Calculated properties

compound & symmetry & theory & result & measured \\
\hline
SrSn$_2$Se$_5$ & Pna2$_1$ & r2SCAN & crystallographic density D$_x$ 5.29 g cm⁻³; decomposition energy (negative if stable) 44 meV atom⁻¹; atomization energy per atom 3.49 eV per atom & - \\
Rb$_2$(NH$_2$)Cl & Pmmn & r²SCAN+rVV10 & crystallographic density D$_x$ 3.28 g cm⁻³; decomposition energy (negative if stable) 17 meV atom⁻¹; atomization energy per atom 3.11 eV per atom & - \\
CrNiSi$_2$ & Pnma & r2SCAN & crystallographic density D$_x$ 5.54 g cm⁻³; decomposition energy (negative if stable) 96 meV atom⁻¹; atomization energy per atom 4.65 eV per atom; D(E$_F$) 0.34 per eV per atom & - \\
Ge$_2$Sb$_4$Se$_3$ & R-3m & r²SCAN+D4 & crystallographic density D$_x$ 5.74 g cm⁻³; decomposition energy (negative if stable) 52 meV atom⁻¹; D(E$_F$) 0.02 per eV per atom & - \\
BaBeB$_5$ & P4mm & r2SCAN & crystallographic density D$_x$ 3.96 g cm⁻³; decomposition energy (negative if stable) 211 meV atom⁻¹; atomization energy per atom 5.46 eV per atom; D(E$_F$) 0.26 per eV per atom & - \\
CuBi & P-3 & optB86b-vdW & crystallographic density D$_x$ 9.67 g cm⁻³; decomposition energy (negative if stable) 72 meV atom⁻¹; D(E$_F$) 0.30 per eV per atom & - \\
GaHF$_4$ & P2$_1$/c & r²SCAN+rVV10 & crystallographic density D$_x$ 4.02 g cm⁻³; decomposition energy (negative if stable) 11 meV atom⁻¹; atomization energy per atom 4.00 eV per atom & - \\
KAsN$_2$ & I-42d & r2SCAN & crystallographic density D$_x$ 4.08 g cm⁻³; atomization energy per atom 3.35 eV per atom & - \\
Ba5TbTe3 & I4/mmm & r2SCAN & crystallographic density D$_x$ 4.69 g cm⁻³; decomposition energy (negative if stable) 33 meV atom⁻¹; D(E$_F$) 0.43 per eV per atom & - \\
Zn$_5$O$_4$ & Cm & r2SCAN & crystallographic density D$_x$ 5.87 g cm⁻³; decomposition energy (negative if stable) 25 meV atom⁻¹; atomization energy per atom 3.51 eV per atom; D(E$_F$) 0.05 per eV per atom & - \\
TlAgHg$_2$Si$_2$O$_2$F$_{12}$ & P1 & r2SCAN & crystallographic density D$_x$ 7.00 g cm⁻³; decomposition energy (negative if stable) 38 meV atom⁻¹; atomization energy per atom 3.87 eV per atom & - \\
PX-phase PbTiO$_3$ & - & r²SCAN+rVV10 & crystallographic density D$_x$ 6.98 g cm⁻³; decomposition energy (negative if stable) 21 meV atom⁻¹; atomization energy per atom 5.89 eV per atom & PbTiO3 (perovskite, P4mm): density = 8.014 g/cm³ (from unit-cell volume) \\